r²SCAN run on CuCl [Pa-3] finished: root-mean-square displacement of Cu along one axis at 0 K = 0.057 Å, root-mean-square displacement of Cl along one axis at 0 K = 0.056 Å
r²SCAN run on Al₃MnS₈Zn₂ [#166] finished: root-mean-square displacement of Zn along one axis at 0 K = 0.045 Å, root-mean-square displacement of Mn along one axis at 0 K = 0.044 Å, root-mean-square displacement of Al along one axis at 0 K = 0.053 Å, root-mean-square displacement of S along one axis at 0 K = 0.049 Å
r²SCAN run on Er3Al5O12 [Ia-3d] finished: root-mean-square displacement of Er along one axis at 0 K = 0.029 Å, root-mean-square displacement of Al along one axis at 0 K = 0.041 Å, root-mean-square displacement of O along one axis at 0 K = 0.050 Å
r²SCAN run on B₂Os₂Pr [#70] finished: root-mean-square displacement of Pr along one axis at 0 K = 0.035 Å, root-mean-square displacement of Os along one axis at 0 K = 0.028 Å, root-mean-square displacement of B along one axis at 0 K = 0.058 Å